crystal & theory & remark & surface stress change Δτ [N/m] \\
\hline
Si(111) terminated with 2/3 CH$_3$ and 1/3 Br under −2% strain & LDA & counted from the hydrogen-terminated face & -0.0761 \\
Br-terminated Si-face 3C-SiC(111) under −2.3% strain & LDA & counted from the hydrogen-terminated face & -10.9 \\
C-terminated 3C-SiC(111) surface functionalized with ⅔ NC and ⅓ P & PBEsol & counted from the hydrogen-terminated face & -5.07 \\
⅔ H + ⅓ Sb on Si(111) & PBEsol & counted from the hydrogen-terminated face & -0.466 \\
(⅓ ML Cl + ⅓ ML F + ⅓ ML N)/Ge(111) at strain ε = −2% & LDA & counted from the hydrogen-terminated face & 3.98 \\
⅓ Br + ⅓ Cl + ⅓ NC on Si(111) & PBEsol & counted from the hydrogen-terminated face & -0.253 \\